Calculated properties

| crystal | symmetry | system | theory | remark | surface energy γ [J/m²] |
|---|---|---|---|---|---|
| Ga5P2As3 | Imm2 | (100) surface, 5.9 Å film | WC | doubtful: it includes the strain energy of another functional's geometry | 0.82 |
| tetragonal MoO2(100) surface | - | d_slab = 4.6 Å | DFT (PBE) | doubtful: it includes the strain energy of another functional's geometry | 1.25 |
| monoclinic NbTa2Te6(010) surface | C2/m, no. 12 | d_slab = 5.4 Å | PET-MAD-S 1.6 (machine-learned potential) | - | 0.56 |
| orthorhombic TiSiO4(100) surface | Pmn21, no. 31 | d_slab = 8.5 Å | optB86b-vdW | doubtful: it includes the strain energy of another functional's geometry | 1.69 |
| CoFe | Cmmm | (010) surface, 6.0 Å film | DFT (PBEsol) | - | 2.65 |
| BaCa2F6 | Immm | (010) surface, 11.7 Å film | PET-MAD-S 1.6 (machine-learned potential) | - | 0.94 |
| rhombohedral ordered Ba0.5Sr0.5O(11-20) surface | R-3m, no. 166 | d_slab = 9.6 Å | rigid-ion Morse (force field) | - | 1.01 |
| Cu3Al2 | C2/m | (001) surface, 8.5 Å film | MACE-MPA-0 (machine-learned potential) | - | 1.39 |
| rock salt YSb(001) surface | - | d_slab = 15.3 Å | DFT (PBE) | doubtful: it includes the strain energy of another functional's geometry | 0.51 |
| orthorhombic Ni2Ge(001) surface | Pnma, no. 62 | d_slab = 7.3 Å | DFT (PBE) | - | 1.55 |
| orthorhombic Ge2N2O(110) surface | Cmc21, no. 36 | d_slab = 19.7 Å | DFT-LDA | doubtful: it includes the strain energy of another functional's geometry | 1.52 |
| tetragonal Sc3Y2N5(110) surface | I4/mmm, no. 139 | d_slab = 7.0 Å | MACE-MPA-0 (machine-learned potential) | - | 1.07 |